Computed values

Task: estimate the r2SCAN meta-GGA result for cadmium telluride (space group #216) (in uniaxial strain normal to (110), lateral lattice held) (remark: past the first instability in r2SCAN).
Answer: length of the most stretched Cd–Te bond at 18% tensile strain 3.150 Å, length of the most stretched Cd–Te bond at 21% tensile strain 3.221 Å, length of the most stretched Cd–Te bond at 24% tensile strain 3.295 Å and length of the most stretched Cd–Te bond at 27% tensile strain 3.372 Å

Q: What does r2SCAN+rVV10 give for the band of the torsion of OH bonded to Si (mixed with the bend of OH bonded to Hf; the lower in wavenumber of 2 such; one mode per cell) at the reacting site after the step Hf-O-H* + GaMe3 → Hf-O-GaMe2* + CH4 (earlier: HfCl4 binds at O-H and loses Cl as HCl, then H2O replaces the grafted group's Cl with OH, releasing HCl (three times)) on SiO2(101) (α-cristobalite, 4.9 single silanols/nm²) (1.6 nm² cell) (remark: the product may have lower forms)?
A: The contribution of the assigned motion to the band is 71 %.

Q: What does RPBE//rev-vdW-DF2 give for NH2NH adsorbed on Mo(321) with an Cl precoverage of 7.2 nm⁻² (1.11 nm² cell) (remark: the same calculation in rev-vdW-DF2 missed its lab check on clean surfaces)?
A: The formation energy ΔEf with respect to gaseous NH3 and H2 is 1.33 eV and the shift in adsorption energy vs. the clean surface (positive if weaker) is 0.80 eV.

Task: estimate the r2SCAN+rVV10 result for partially Cl-substituted Ge(100)-(2×1):H (one H per dimer atom, 4.7 H nm⁻² exchanged for Cl) (1.28 nm² cell) (remark: from a provisional projection).
Answer: mean Cl-Ge ICOHP for added Cl bonded to 1 Ge -6.45 eV and ⟨ICOBI⟩(Cl–Ge), added Cl, CN_Ge = 1 0.90

Task: estimate the r2SCAN meta-GGA result for substitutional Pd on the Ti site in tetragonal perovskite lead titanate.
Answer: net atomic charge of Pd from Bader analysis, defect charge state 0 1.53 e, net atomic charge of Pd from Bader analysis, defect charge state -1 1.28 e, net atomic charge of Pd from Bader analysis, defect charge state -2 0.98 e and net atomic charge of Pd from Bader analysis, defect charge state -4 0.20 e

Task: estimate the HSE06 hybrid DFT result for a complex of substitutional Lu on the Hf site and substitutional Ta on the Hf site in monoclinic hafnium oxide (space group #14) (charge +1, spin 1/2, about C1 symmetry, nucleus: Hf with 7 O at 2.06 to 2.18 Å, 2.16 Å from the atom with the most spin) (remark: the isotropic part lacks core polarization).
Answer: isotropic hyperfine coupling constant of ¹⁷⁷Hf -16.8 MHz and dipolar ¹⁷⁷Hf hyperfine coupling constant T (A∥ = a_iso + 2T) -0.72 MHz

Q: What does optB88-vdW//rev-vdW-DF2 give for *HCOOH → *HCOO + *H on Ru(0001) predosed with chlorine to 5.9 atoms nm⁻² (1.02 nm² cell) (remark: the same calculation in rev-vdW-DF2 missed its lab check on clean surfaces' barriers; any barrier to entering the layer is left out)?
A: The apparent activation energy relative to the gas-phase reactant is -0.52 eV.

Task: estimate the ωB97X-D3(BJ) result for the Al(CH3CH)(C2H5)2 + OH abstraction channel of the gas-phase O + Al(C2H5)3 reaction.
Answer: Hirshfeld charge of Al in the first product 0.53 e, d(O–H) of the new bond in the second product 0.98 Å, Mayer bond order of the new O-H bond in the second product 0.99 and O Hirshfeld charge (product 2) -0.17 e

Task: estimate the transition-state theory on rev-vdW-DF2//r2SCAN+rVV10 result for the reaction GeH3Cl(g) → GeH3* + Cl* (dissociative adsorption) at neighbouring atoms of two dimers in one row (bare Si and bare Si) on otherwise H-covered Si(001)-2×1 (2.36 nm² cell) (remark: r2SCAN+rVV10 missed its lab check on barriers).
Answer: log10 of the rate coefficient in s⁻¹ for crossing the barrier out of the adsorbed state at 1000 °C 11.9

Q: What does HSE06 on r2SCAN geometries give for an O atom (bonded to 3 In and 1 Ga; 3.24 Å from the defect) at an O vacancy (charge 0; the missing O was bonded to 2 In and 2 Ga; nearest metals Ga at 1.3 Å, In at 1.9 Å, In at 2.2 Å, Ga at 2.6 Å and Ga at 3.6 Å) in amorphous In-Ga oxide (In:Ga = 1:1) (remark: such values missed their lab check; a learned potential made the glass)?
A: The ¹⁷O quadrupole coupling C_Q (eQV_zz/h) is 1.86 MHz.

Task: estimate the r2SCAN on HSE06 geometries result for Os on Al's site in α-Al2O3 (space group R-3c) (charge -2, spin 1/2, about C1 symmetry, nucleus: O with 3 Al at 1.75 to 1.86 Å and 1 Os at 2.28 Å, 2.28 Å from the atom with the most spin) (remark: this charge is never the stable one).
Answer: nuclear quadrupole coupling constant of ¹⁷O 2.22 MHz and integrated spin magnetization in the atom's Voronoi volume 0.093 electrons

Task: estimate the RPBE ΔSCF on r2SCAN+rVV10 geometries result for a surface Co atom (bonded to 7 Si, and to Ga of the adsorbate; 0.6 Å below the adsorbate-free surface's top heavy atom) beside reacted GaCl3 (split into Cl2Ga (on Co and Si) and Cl (on Co and Si)) on bare CoSi2(111), ending in a Si-Co-Si trilayer (coverage 0.91 per nm²) (remark: its lab check passed, but had no case like this; other products may be lower).
Answer: binding energy offset of the cobalt 2p3/2 photoemission peak from the substrate's own peak -0.06 eV

Q: What does r2SCAN meta-GGA give for a Ga atom (bonded to 4 O and 1 H; to 4 O without the defect; 1.72 Å from the defect) at an O vacancy holding one H (charge -1; as H on metal; the missing O was bonded to 1 In, 1 Ga and 2 Zn; nearest metals In at 1.7 Å, Zn at 2.1 Å, Zn at 2.2 Å, Ga at 2.6 Å and Ga at 3.5 Å) in non-crystalline In–Ga–Zn oxide with [In]:[Ga]:[Zn] = 1:1:2 (remark: such values missed their lab check; a learned potential made the glass; metals trap two of the electrons, and in HSE06 such forms are almost never as stable as charge +1)?
A: The nuclear quadrupole coupling constant C_Q of ⁷¹Ga is -16.3 MHz and the asymmetry ηQ of the quadrupole coupling tensor is 0.88.

Task: estimate the PBEsol on r2SCAN+rVV10 geometries result for the Ag/o-ZrO2/Ag stack in short circuit ((001)-oriented Pca2_1 film, (111)-oriented metal) (8 cation planes thick, fcc Ag strained to fit the film, abrupt single-domain model, polarization counted from cubic fluorite) (remark: not checked against measurements; the electrode is strained by up to 5.3%).
Answer: electric field across the film thickness (negative when opposing the polarisation) -0.3 MV/cm

Task: estimate the transition-state theory with Eckart tunneling on r2SCAN-D4//ωB97X-D3(BJ) result for the gas-phase protolysis Rh(CH2CHCHCH2)Cp + CH3OH → Rh(CH2CHCHCH2)(CH3O) + CpH (remark: the same calculation in ωB97M-V missed its lab check on rates).
Answer: log10 rate constant (cm3 molecule-1 s-1, 100 °C, high-P limit) -30.9, log10 rate constant (cm3 molecule-1 s-1, 200 °C, high-P limit) -26.4, log10 rate constant (cm3 molecule-1 s-1, 300 °C, high-P limit) -24.1 and log10 rate constant (cm3 molecule-1 s-1, 400 °C, high-P limit) -22.6

Task: estimate the ωB97M-V/SMD//B3LYP-D4 result for the second intermediate in the aqueous cleavage of the Si-O bond of Si(OH)2-O in the ring Si(OH)2O(SiH2O)3 (a cluster model of SiO2) by H2PO4⁻ (3 further explicit waters, etchant at 1 mol/L, associative path; at this point: adduct).
Answer: Si(central)–O(leaving) Wiberg index 0.32, IAO partial charge of the central Si 1.86 e and leaving-oxygen IAO charge -0.85 e